DFT results

Q: What does r2SCAN+rVV10 give for NaInGe$_2$Cl$_8$ (space group P-1)?
A: The electron effective mass along an axis tilted 13 degrees from [110] is 1.1 m_0, the electron effective mass along an axis tilted 5 degrees from [1−10] is 4.1 m_0 and the electron effective mass at 2° from c* is 12 m_0.

Task: estimate the r2SCAN result for KLiBeS$_2$ (space group I-4m2).
Answer: in-plane electron effective mass m*$_{ab}$ 0.38 m_0 and electron effective mass along c 0.78 m_0

Q: What does r2SCAN+U give for Sr$_7$Mn$_4$O$_{13}$ (space group P2$_1$/c)?
A: The electron m* at 17° relative to the c axis is 4.1 m_0 and the effective electron mass at 17° to the a* axis is 15 m_0.

Q: What does r2SCAN+rVV10 give for AgGaTeS (space group I212121)?
A: The electron effective mass along c is 0.14 m_0, the electron effective mass m$_e$* along the a direction is 0.14 m_0 and the m$_e$* along b is 0.16 m_0.

Q: What does r2SCAN+rVV10 give for Hg$_2$OsCl$_8$ (space group C2/m)?
A: The effective electron mass at 4° to the a direction is 19 m_0.

Task: estimate the r2SCAN+rVV10 result for Cs$_3$HF$_2$ (space group I4/mmm).
Answer: in-plane electron effective mass m*$_{ab}$ 0.58 m_0 and electron effective mass along c 0.90 m_0

Q: What does r2SCAN+rVV10 give for Fr3Hg2Cl7 (space group I4/mmm)?
A: The in-plane electron effective mass m*$_{ab}$ is 0.34 m_0 and the electron effective mass along c is 1.6 m_0.

Task: estimate the r2SCAN+rVV10 result for NH$_4$Al(CO$_3$)(OH)$_2$ (ammonium aluminium carbonate hydroxide) (space group Pnma).
Answer: electron effective mass along c 0.55 m_0, electron effective mass m$_e$* along the a direction 0.56 m_0 and m$_e$* along b 0.83 m_0

Q: What does r2SCAN+U give for alluaudite-type NaMn$_3$(HPO$_4$)$_2$(PO$_4$)?
A: The electron effective mass m$_e$* along the a direction is 0.48 m_0, the m$_e$* along b is 0.51 m_0 and the effective electron mass along c* is 0.52 m_0.

Q: What does r2SCAN+rVV10 give for NbIrSe$_4$ (space group Pmn2$_1$)?
A: The electron effective mass m$_e$* along the a direction is 0.37 m_0, the m$_e$* along b is 4.1 m_0 and the electron effective mass along c is 15 m_0.

Q: What does r2SCAN give for Eu2Si2O7 (space group Pnma)?
A: The m$_e$* along b is 7.0 m_0.

Q: What does r2SCAN+rVV10 give for RbAgNpSe$_3$ (space group Cmcm)?
A: The electron effective mass along c is 2.5 m_0 and the electron effective mass m$_e$* along the a direction is 2.7 m_0.

Q: What does r2SCAN+rVV10 give for Cs$_3$H$_2$I$_3$ (space group P-1)?
A: The electron effective mass along an axis tilted 26 degrees from [1−11] is 0.36 m_0, the electron effective mass along an axis tilted 30 degrees from [11−1] is 0.53 m_0 and the electron effective mass along an axis tilted 20 degrees from [111] is 0.57 m_0.

Task: estimate the r2SCAN result for Th3NpN6 (space group R-3).
Answer: in-plane electron effective mass m*$_{ab}$ 6.8 m_0 and electron effective mass along c 6.2 m_0

Task: estimate the r2SCAN result for Sr$_2$Cu$_3$O$_5$ (space group Immm).
Answer: m$_e$* along b 1.5 m_0 and electron effective mass m$_e$* along the a direction 5.3 m_0

Task: estimate the r2SCAN result for Na6W6O19(SeO3)2 (space group C2).
Answer: m$_e$* along b 3.8 m_0

Q: What does r2SCAN+rVV10 give for C$_4$H$_{16}$CoN$_{11}$O$_3$ (space group C2/c)?
A: The electron effective mass along an axis tilted 8 degrees from [101] is 11 m_0, the electron effective mass along an axis tilted 14 degrees from [10−1] is 41 m_0 and the m$_e$* along b is 47 m_0.

Q: What does r2SCAN give for CsO$_3$ (caesium ozonide) (space group P2$_1$/c)?
A: The m$_e$* along b is 11 m_0, the effective electron mass at 10° to the a direction is 12 m_0 and the electron effective mass at 10° from c* is 28 m_0.

Q: What does r2SCAN+U give for NiCoV4O12 (space group P1)?
A: The effective electron mass at 15° to the a direction is 4.2 m_0, the effective mass of electrons (22° from the normal to the a–c plane) is 14 m_0 and the electron effective mass at 19° from c* is 14 m_0.

Q: What does r2SCAN give for Na$_2$BeSnF$_6$ (space group P1)?
A: The effective mass of electrons (16° from the normal to the a–c plane) is 0.74 m_0, the electron m* at 19° relative to the c axis is 1.1 m_0 and the effective electron mass at 12° to the a direction is 1.5 m_0.

Task: estimate the r2SCAN+rVV10 result for RbP$_5$ (space group Pmc2$_1$).
Answer: electron effective mass along c 0.51 m_0, electron effective mass m$_e$* along the a direction 1.5 m_0 and m$_e$* along b 2.2 m_0

Task: estimate the r2SCAN+rVV10 result for Sr3Ca3TiS8 (space group R-3m).
Answer: in-plane electron effective mass m*$_{ab}$ 3.4 m_0 and electron effective mass along c 2.9 m_0

Q: What does r2SCAN+rVV10 give for Ba3UVS6 (space group R-3c)?
A: The in-plane electron effective mass m*$_{ab}$ is 8.0 m_0 and the electron effective mass along c is 1.1 m_0.

Q: What does r2SCAN+rVV10 give for beta-dipotassium ditelluride?
A: The in-plane electron effective mass m*$_{ab}$ is 0.57 m_0 and the electron effective mass along c is 0.34 m_0.

Task: estimate the r2SCAN result for TlPTeO5 (space group P-1).
Answer: effective electron mass at 16° to the a* axis 0.72 m_0, electron m* at 17° relative to the c axis 1.1 m_0 and electron effective mass along an axis tilted 27 degrees from [011] 1.7 m_0

Q: What does r2SCAN+U give for KV(CO$_3$)$_2$ (space group P-1)?
A: The effective electron mass at 3° to the a direction is 2.2 m_0 and the effective mass of electrons (13° from the normal to the a–c plane) is 14 m_0.

Q: What does r2SCAN give for AgInNpS4 (space group Imma)?
A: The m$_e$* along b is 4.9 m_0.

Q: What does r2SCAN+rVV10 give for FrNaS (space group P4/nmm)?
A: The in-plane electron effective mass m*$_{ab}$ is 0.25 m_0 and the electron effective mass along c is 0.26 m_0.

Q: What does r2SCAN give for Rb$_2$BaThO$_4$ (space group P2/m)?
A: The m$_e$* along b is 0.58 m_0, the electron effective mass at 15° from c* is 0.59 m_0 and the effective electron mass at 15° to the a direction is 0.64 m_0.

Task: estimate the r2SCAN+U result for Mn(SO$_4$)$_2$ (manganese disulfate) (space group R3).
Answer: in-plane electron effective mass m*$_{ab}$ 2.8 m_0 and electron effective mass along c 2.7 m_0

Task: estimate the r2SCAN+rVV10 result for AgOsCl$_5$ (space group C2/c).
Answer: electron effective mass at 5° from c* 8.3 m_0, m$_e$* along b 16 m_0 and effective electron mass at 5° to the a direction 19 m_0

Q: What does r2SCAN give for Ba$_2$Sc$_2$O$_5$ (space group C2/c)?
A: The electron m* at 21° relative to the c axis is 0.40 m_0, the m$_e$* along b is 0.99 m_0 and the electron effective mass along an axis tilted 19 degrees from [101] is 1.1 m_0.